Calculated properties

Formula; Symmetry; System; Functional; Result
monoclinic Be2Hg5Te7; No. 8; neutral Te monovacancy (site 1 of 7), 42 atoms/cell; B1WC; "calculated largest gap near EF 0.630 eV; calculated occupied-unoccupied gap 0.630 eV"
TiIrGe; P-6m2; (11-20) surface, 6.4 Å film; v2-sregTM; density of states within about 0.2 eV of the Fermi energy 0.839 states/eV per atom